crystal, symmetry, system, theory, remark, transverse orbital magnetoresistance Δρ/ρ at Bλ = 100 T nm (averaged over three axes) [%], transverse orbital magnetoresistance Δρ/ρ at Bλ = 1000 T nm (averaged over three axes) [%], "orbital Δρ/ρ (B ∥ I, three-axis average, Bℓ = 100 T nm) [%]", "orbital Δρ/ρ (B ∥ I, three-axis average, Bℓ = 1000 T nm) [%]"
BaZnGe, "P6₃/mmc, No. 194", after r2SCAN structural relaxation, r2SCAN + Boltzmann transport with a constant mean free path, not checked against measurements, 1.6, 69, 0.14, 3.7
Pd₇Ga₃, "C2/m, No. 12", "relaxed using the r2SCAN functional, b the shortest axis and a the longest", LAK + Boltzmann transport with a constant mean free path, not checked against measurements, 2.3, 54, 1.2, 28
C15 CaPt₂, -, after r2SCAN structural relaxation, LAK + Boltzmann transport with a constant mean free path, not checked against measurements, 1.9, 50, 1.3, 26
YNiC2, Amm2, "r2SCAN structure, axes a < b < c", r2SCAN + Boltzmann transport with a constant mean free path, not checked against measurements; the lattice has imaginary phonons at 295 K in one or more functionals, 0.48, 22, 0.19, 11
YPt2In, P63/mmc, r2SCAN structure, r2SCAN + SOC + Boltzmann transport with a constant mean free path, not checked against measurements, 1.3, 36, 0.47, 11
HfP₂, "Pnma, No. 62", "relaxed using the r2SCAN functional, b the shortest axis and c the longest", r2SCAN + SOC + Boltzmann transport with a constant mean free path, not checked against measurements, 2.9, 95, 1.2, 23
hexagonal ZrP, P63/mmc, r2SCAN structure, HSE06 + Boltzmann transport with a constant mean free path, not checked against measurements, 4.1, 110, 2.2, 37
alpha-MoGe₂, -, "relaxed using the r2SCAN functional, b the shortest axis and c the longest", r2SCAN + SOC + Boltzmann transport with a constant mean free path, not checked against measurements, 2.8, 94, 0.80, 13
Mg₃Pd, "P6₃/mmc, No. 194", after r2SCAN structural relaxation, r2SCAN + SOC + Boltzmann transport with a constant mean free path, not checked against measurements, 3.3, 64, 1.3, 21
Ta2N, P-31m, r2SCAN structure, r2SCAN + Boltzmann transport with a constant mean free path, not checked against measurements, 0.41, 22, 0.18, 10
tetragonal Ni₁₂P₅, -, after r2SCAN structural relaxation, LAK + Boltzmann transport with a constant mean free path, not checked against measurements, 2.7, 62, 1.1, 18
β-WB, -, "r2SCAN-relaxed structure, c < a < b", HSE06 + Boltzmann transport with a constant mean free path, not checked against measurements, 0.81, 25, 0.46, 15